Calculated properties

Within DFT-r2SCAN, an O atom (bonded to 1 In and 3 Ga; to 3 Ga without the defect; 2.76 Å from the defect) at interstitial H (charge -1; as a hydroxyl; nearest metals In at 2.5 Å, Ga at 2.6 Å, Ga at 2.6 Å, In at 3.0 Å and Ga at 3.2 Å) in amorphous indium-gallium oxide (1:5 In:Ga) (remark: not checked against measurements; a learned potential made the glass; metals trap two of the electrons, and in HSE06 such forms are almost never as stable as charge +1; without the cell's charged background, about 0.2 eV higher per unit of positive charge; with the core hole its sign may differ) is found to have an initial-state O 1s binding-energy shift (relative to its element's mean in the defect-free film) of 0.17 eV and an initial-state O 1s binding-energy shift (relative to the same atom without the defect) of -0.11 eV.

Within r²SCAN+rVV10//rev-vdW-DF2, COOH on CO-precovered Mo(321) (9.0 CO/nm²) (lateral cell area: 1.11 nm²) (remark: the same calculation in rev-vdW-DF2 missed its lab check on clean surfaces; the layer rearranges into a higher form than its reference, and a lower one may exist; the layer has a lower arrangement that the search missed; the search may have missed a lower arrangement of the layer) is found to have a formation energy (against H2O(g), CH4(g) and H2(g)) of 1.01 eV and a change in adsorption energy from the clean surface (positive if weaker) of 0.60 eV.

An O atom (in C3H6O2; bonded to H and C; donating an H bond to O) of reacted EtCOOH (turned into C4H9O2 (with CH3 from the slab, on Si)) on amorphous SiO2 terminated with 2.1 OSiMe3 and 2.1 OH per nm² (surface coverage 0.69 nm⁻²) was studied in HSE06 ΔSCF on r²SCAN+rVV10 geometries (remark: its lab check passed, but had no case like this; one small patch, and a learned potential made the glass; the surface is metastable, as it has a lower form; other products may be lower), where its core-level O 1s binding energy (from the vacuum level of the adsorbate-free surface, calibrated to one measured line) equals 537.35 eV and its core-level O 1s binding-energy shift (relative to the substrate's own line) equals -0.19 eV.

O_F in CaF2 (space group Fm-3m) (spin state with total moment 0 μB for defect charge +1 and 1 μB for defect charge 0) was studied in DFT-HSE06 (remark: a lower electronic state was found; such values missed their lab check), where its relaxation energy (charge +1, from the geometry of charge 0) equals 3.32 eV and its relaxation energy (charge 0, from the geometry of charge +1) equals 5.66 eV.